Computed values

Q: What does RPBE give for a Si dangling bond (backed by two Ge and one O) near the interface of HfO2/SiO2 on Si0.75Ge0.25(001) strained to Si (0.4 Å into the Si0.75Ge0.25 from interface 4, the lower (001) face of Si0.75Ge0.25 against SiO2, total charge 0, reaction: Si-H + HF → Si-F + H2) (remark: one path at one site in one model; the products have a lower arrangement; not checked against measurements)?
A: The reverse barrier is 2.25 eV and the reaction energy (final less initial state) is -0.57 eV.

Q: What does DD-PBE0 give for F_O in amorphous In-Ga-Zn-O (In:Ga:Zn = 2:1:1) (at an O site originally bonded to Ga at 1.84 Å, Zn at 1.86 Å, In at 2.14 Å) (remark: a learned potential made the glass; not checked against measurements; one site in one model; includes a lasting rearrangement of the glass)?
A: The reaction energy of filling the O vacancy (negative if favourable) (from ½F2, charge 0 when empty and +1 when filled, Fermi level at the conduction band minimum) is -4.40 eV and the reaction energy of filling the O vacancy (negative if favourable) (from ½F2, charge +2 when empty and +1 when filled, Fermi level at the conduction band minimum) is -4.65 eV.

Q: What does r²SCAN+rVV10 give for the reaction CH3O3S* + H2O → MeSO3H + OH* at a full inhibitor layer of methanesulfonic acid (bound by MeSO3H + OH* → CH3SO3* + H2O; 3.4 per nm²) on amorphous SiO2 with 4.1 OH per nm² (1.45 nm² cell) (remark: one patch of a glass that a learned potential made; the slab has a lower form)?
A: The Bader charge of the reacting Si atom at the transition state is 3.33 e and the Bader charge of the reacting H atom at the transition state is 0.66 e.

Q: What does harmonic transition-state theory on RPBE//rev-vdW-DF2 give for the reaction Mo((CH3)3CN)(N(CH3)2)2* → Mo((CH3)3CN)(N(CH3)2)* + N(CH3)2* on Si-terminated tetragonal MoSi2(112) (remark: the barrier may be too low, as DFT didn't follow the whole path)?
A: The log10 of the forward rate constant in s⁻¹ (200 °C) is 12.4, the log10 of the forward rate constant in s⁻¹ (300 °C) is 12.6, the log10 of the forward rate constant in s⁻¹ (400 °C) is 12.7 and the log10 of the backward rate constant in s⁻¹ (300 °C, per site at unit coverages) is 3.0.

Q: What does r2SCAN give for the O atom (of those within 4 Å) whose 1s level changes most at an O vacancy holding one H (charge +1) in amorphous oxide with a metal composition of In:Ga:Zn = 1:3:6 (remark: such values missed their lab check; a learned potential made the glass; some sites include a lasting rearrangement of the glass)?
A: The size of the quadrupole coupling C_Q of ¹⁷O (mean over 12 sites) is 3.98 MHz, the size of the quadrupole coupling C_Q of ¹⁷O (lowest of 12 sites) is 1.82 MHz, the size of the quadrupole coupling C_Q of ¹⁷O (highest of 12 sites) is 5.84 MHz and the scatter (1σ) of the size of the quadrupole coupling C_Q of ¹⁷O (over 12 sites) is 1.31 MHz.

Q: What does RPBE//rev-vdW-DF2 give for the reaction MoF* + H* → Mo* + HF* on Mo/N-terminated β-Mo2N(001) (remark: this method puts whole depositions too far uphill)?
A: The reaction energy (each species adsorbed separately) is 2.19 eV.

Q: What does r2SCAN give for an In atom (bonded to 5 O; 2.57 Å from the defect) at an O vacancy (charge +2; the missing O was bonded to 2 In and 2 Zn; nearest metals Zn at 1.8 Å, Zn at 2.4 Å, In at 2.6 Å, Zn at 2.6 Å and In at 2.7 Å) in amorphous oxide of In and Zn in the atomic ratio 1:3 (remark: such values missed their lab check, which had only other elements; a learned potential made the glass; the sign means little, as η is near 1)?
A: The quadrupole coupling C_Q of ¹¹⁵In is 121 MHz and the field-gradient asymmetry η is 0.99.

Q: What does ωB97M-V//ωB97X-D3(BJ) give for the gas-phase ion-pair dissociation e⁻ + OsF₆ → OsF₅⁺ + F⁻ + e⁻ (remark: not checked against measurements)?
A: The thermochemical threshold energy at 0 K is 11.22 eV.

Task: estimate the CCSD(T)//ωB97X-D3(BJ) result for the gas-phase ligand-exchange reaction AlF₃ + SiH₃N(CH₃)₂ → Al(N(CH₃)₂)F₂ + SiH₃F (remark: not checked against measurements).
Answer: reaction enthalpy at 298 K 2.4 kJ/mol

Q: What does RPBE give for the Si vacancy on Si-terminated C40 TaSi2(10-10) (top atoms shifted to the lowest form found in the cut's own cell) (remark: the same calculation in r2SCAN missed its lab check on pure metals' adatoms; a lower form of the defect may exist; this form of the face wouldn't be stable in equilibrium)?
A: The migration barrier (along [010]) is 1.06 eV, the activation energy of diffusion, formation plus migration (along [010], stoichiometric crystal at 300 °C) is 1.30 eV, the migration barrier (across [010]) is 2.03 eV and the activation energy of diffusion, formation plus migration (across [010], stoichiometric crystal at 300 °C) is 2.27 eV.

Task: estimate the r2SCAN result for a Ga dangling bond (backed by three N) near the interface of Si3N4 on the polar faces of Al0.25Ga0.75N (0.6 Å into the Al0.25Ga0.75N from interface 1, the metal face, (0001), of Al0.25Ga0.75N against Si3N4, total charge 0, reaction: Ga-H + HF → Ga-F + H2) (remark: one path at one site in one model; the bonds that change differ from those named; a doubtful saddle; no saddle lies above both ends; not checked against measurements).
Answer: energy of the transition state relative to the neutral passivated site alone and HF in the gas 1.87 eV

Q: What does ωB97M-V//PBE0-D3(BJ) give for gaseous SnBr3?
A: The ground-state spin multiplicity is 2.

Q: What does RPBE on rescaled rev-vdW-DF2 geometries give for subsurface H (interstitial) at stepped Mo(321) (the most weakly bound atom of an adsorbed layer of 10.8 H atoms/nm² (6 per cell), with the others left on the surface, most stable site 2.15 to 4.3 Å deep) (remark: the same calculation in rev-vdW-DF2 missed its lab check on pure metals)?
A: The energy relative to H on the surface is 1.21 eV.

Task: estimate the r2SCAN result for a Ga atom (bonded to 4 O; 3.11 Å from the defect) at interstitial H (charge -1; as H on metal; nearest metals Zn at 1.8 Å, In at 1.8 Å, Ga at 2.5 Å, Ga at 3.1 Å and In at 3.2 Å) in amorphous oxide with a metal composition of In:Ga:Zn = 2:2:1 (remark: such values missed their lab check; a learned potential made the glass; usually not the lowest form at this charge).
Answer: quadrupole coupling C_Q of ⁷¹Ga 27.0 MHz and field-gradient asymmetry η 0.11

Task: estimate the optB88-vdW//r²SCAN+rVV10 result for the reaction [C6H6N]* + MoO2Br2 → Br* + [C6H6N]MoO2Br at a full inhibitor layer of aniline (bound by aniline + OH* → C6H6N* + H2O; 4.5 per nm²) on amorphous Al₂O₃ with 7.2 OH per 100 Å² of surface (1.11 nm² cell) (remark: not checked against measurements; one patch of a glass that a learned potential made; the slab has a lower form).
Answer: reaction energy (from the separated reactants to the separated products) 0.51 eV

Q: What does LAK give for Pd₃CdO₄ [Pm3̄n, cubic] (r2SCAN structure) (remark: it has a gap, or nearly one, in some functional, so may be no metal)?
A: The product ρλ of resistivity and mean free path (constant mean free path) is 126 ×10⁻¹⁶ Ω m².

Task: estimate the RPBE//rev-vdW-DF2 result for CH₂NH on Si-terminated CoSi₂(111) (remark: the same calculation in rev-vdW-DF2 missed its lab check on binding energies).
Answer: harmonic free energy of adsorption at 10 Pa (200 °C) 0.49 eV, harmonic free energy of adsorption at 10 Pa (300 °C) 0.76 eV and harmonic free energy of adsorption at 10 Pa (400 °C) 1.03 eV

Task: estimate the PBE0-D3(BJ)//ωB97X-D3(BJ) result for the gas-phase dissociative ionization e⁻ + Mo(PhEt)(CO)3 → Mo(PhEt)(CO)2 + CO⁺ + 2 e⁻ (PhEt: ethylbenzene) (remark: not checked against measurements).
Answer: thermochemical threshold energy at 0 K 16.36 eV

Task: estimate the r²SCAN+rVV10 result for one N2 molecule in hydrogenated amorphous carbon (a-C:H) with 36% H (modelled as C96H54) (at one cell's lowest site, centred 2.69 Å from the nearest atom of the undisturbed glass, closest contact N to H 2.62 Å) (remark: not checked against measurements; the glass is a bond-switching model; for the intact gas, which may also react with the glass).
Answer: solution energy (from the free gas, negative if bound) -0.30 eV and zero-point correction to the solution energy 0.02 eV

Q: What does r²SCAN ΔSCF on HSE06 geometries give for a Si atom (bonded to 2 O at 1.64 to 1.66 Å and 2 Si at 2.30 to 2.33 Å; bonded to the added O; 0.7 Å into the Si from the Si/SiO2 interface at the channel's upper face) at a Si dangling bond (backed by two Si and one O) with added OH (charge 0; 0.2 Å into the amorphous SiO2 from the Si/SiO2 interface at the channel's upper face) in a stack of Si(001)/SiO₂/HfO₂ stack (remark: atoms' shifts narrowly missed their lab check; one small model of the interface; the frozen core made Si's shifts 12% too large in test molecules)?
A: The core-level Si 2p binding-energy shift (relative to the mean line inside the Si without the defect) is 1.51 eV.

Task: estimate the r2SCAN result for a vacancy of W next to a vacancy of W in 2H-WSe2 [P63/mmc] (2H polytype, at the measured lattice, charge 0).
Answer: Bader charge of W (one atom 5.1 Å from the defect's centre) 1.15 e

Q: What does PBEsol + Kubo-Greenwood give for randomly placed Cl atoms on N sites in HfN [Fm3̄m, cubic] (12.0 per 100 lattice sites, or 24% of the N sites, atoms at rest, averaged over directions) (remark: not checked against measurements; over 15% unsure, as the sampled cells differ; the lattice partly rebuilt itself on relaxing; a cell changed shape, which a film might not allow; not fully relaxed)?
A: The residual resistivity is 103 μΩ cm and the residual resistivity per defect concentration is 8.6 μΩ cm per % of sites.

Q: What does r²SCAN-D4/SMD//B3LYP-D4 with no outer waters and a literature proton hydration energy give for the aqueous half-reaction [SnCl(H2O)5]³⁺ + 2 e⁻ ⇌ [SnCl(H2O)3]⁺ + 2 H2O (remark: the same calculation in ωB97M-V/SMD missed its lab check; the method's mean absolute error on like measurements is 0.26 V)?
A: The standard reduction potential vs SHE is 1.06 V.

Task: estimate the r²SCAN+rVV10 result for tricarbonyl(trimethylenemethane)ruthenium adsorbed on a full inhibitor layer of methanesulfonic acid (bound by MeSO3H → CH3SO3* + ½ H2; 5.7 per nm²), less one molecule per cell, on bare Ru(0001) slab (1.57 nm² cell).
Answer: shortest distance from the molecule's H to an inhibitor's H 2.07 Å, height of the precursor's Ru above the undisturbed layer's top heavy atom 2.7 Å and net Bader charge of the adsorbed molecule 0.00 e

Task: estimate the LDA result for antipolar orthorhombic HfO₂ (Pbca) with 6.25 cat.% Gd, 3.12 cat.% Ce and charge-compensating oxygen vacancies (1.56% of O sites) (stress-free, one quasi-random Hf29Gd2CeO63 cell) (remark: not checked against measurements).
Answer: energy relative to the polar Pca21 phase -9.1 meV per formula unit

Q: What does ωB97X-D3(BJ) give for gaseous MgH(OH)⁻ (doublet, anion of: hydrido(hydroxo)magnesium)?
A: The zero-point energy is 0.441 eV.

Task: estimate the rev-vdW-DF2 result for the reaction chain-C6* → 2 CCC* on Al/Ni-terminated NiAl(110) (chain-C6: a chain of bare carbon atoms) (remark: not checked against measurements).
Answer: reaction energy (each species adsorbed separately) 0.64 eV

Task: estimate the HISS result for an O vacancy holding two H in amorphous In-Ga-Zn oxide (In:Ga:Zn = 1:4:1) (mean over sites) (remark: a learned potential made the glass; not checked against measurements).
Answer: lowest single-hop barrier (charge 0, H moves among the metals) 1.00 eV, lowest single-hop barrier (charge 0, from two H on metals to one H on metal and a hydroxyl) 1.34 eV and lowest single-hop barrier (charge 0, from two H on metals to H2) 1.71 eV

Q: What does r2SCAN give for an In atom (neighbours O at 2.11, 2.13, 2.16, 2.19 and 2.21 Å; nearest metal Zn at 3.17 Å; 2.5 Å from the defect) at interstitial H (charge +1; as a hydroxyl; nearest metals Zn at 2.5 Å, In at 2.5 Å, Ga at 2.6 Å, Zn at 2.7 Å and Zn at 3.0 Å) in amorphous oxide with a metal composition of In:Ga:Zn = 5:1:6 (remark: such values missed their lab check, which had only other elements; a learned potential made the glass; includes a lasting rearrangement of the glass)?
A: The quadrupole coupling C_Q of ¹¹⁵In is 284 MHz and the field-gradient asymmetry η is 0.13.

Task: estimate the scalar-relativistic r²SCAN result for the isolated neutral Ar–Sr diatomic system (lowest electronic state found, positive if the Sr end is positive).
Answer: dipole moment (3.25 Å apart) -2.10 D, dipole moment (3.5 Å apart) -1.65 D, dipole moment (3.75 Å apart) -1.22 D and dipole moment (4 Å apart) -0.85 D

Q: What does LAK + Boltzmann transport with a constant relaxation time give for Pt₃NaO₄ [Pm3̄n, cubic] (r2SCAN structure) (remark: the same calculation in r2SCAN missed its lab check on Hall coefficients for a constant mean free path)?
A: The ordinary weak-field Hall coefficient at 295 K (negative if electron-like) is 1.08 ×10⁻¹⁰ m³/C.

Task: estimate the LAK + Landauer transport result for the a fault with a vector of about [0.6 -0.7 0.5], which began as the Ir-rich antiphase boundary on (2 1 0) with displacement vector 1/2[1 -1 1] in CsCl-type IrAl (remark: the same calculation in r2SCAN missed its lab check on pure metals' clean boundaries; it slid to another displacement vector as it relaxed).
Answer: specific resistance 7.65 fΩ m², mean electron reflection probability 68.4 % and Landauer conductance per area 0.08942 ×10¹⁵ S/m²